We ran DFT-LDA on the (010) face of Ti13Ni2 (P-1) (12.8 Å film) and found that its density of states within about 0.2 eV of the Fermi energy is 1.403 states/eV per atom.
We ran r²SCAN+SOC on Sc2ZrPd (P4/mmm) and found that its density of states within about 0.2 eV of the Fermi energy is 1.060 states/eV per atom and its average Fermi velocity is 3.042 10⁵ m/s.
When a (001)-oriented film of Hf2Pd2Au (about 10 Å thick (on the ordered crystal's own axes)) is calculated with GGA-PBEsol, the density of states within about 0.2 eV of the Fermi energy is 0.699 states/eV per atom.
We ran HSEsol+SOC on the (100) face of LaIrSbO (P4/nmm) (12.6 Å film) and found that its density of states within about 0.2 eV of the Fermi energy is 0.158 states/eV per atom.
When a (110)-oriented film of V2Ga (about 11 Å thick, with Ge for the outermost Ga) is calculated with DFT-LDA, the density of states within about 0.2 eV of the Fermi energy is 1.073 states/eV per atom, the spin polarization near the Fermi level is -15.09 % and the highest spin magnetic moment among all atomic sites is 0.393 μ_B.
When the (110) face of MnFe3 (P4/mmm) (5.9 Å film) is calculated with GGA-PBEsol (remark: doubtful), the density of states within about 0.2 eV of the Fermi energy is 0.952 states/eV per atom, the spin polarization near the Fermi level is -23.88 % and the highest spin magnetic moment among all atomic sites is 2.477 μ_B.
When the (100) face of U2Pd2In (P4/mbm) (7.5 Å film) is calculated with GGA-PBEsol, the density of states within about 0.2 eV of the Fermi energy is 1.876 states/eV per atom, the spin polarization near the Fermi level is 8.75 % and the highest spin magnetic moment among all atomic sites is 0.283 μ_B.
We ran HSE on Cu2Sn3 (P6_3/mmc) and found that its density of states within about 0.2 eV of the Fermi energy is 0.333 states/eV per atom.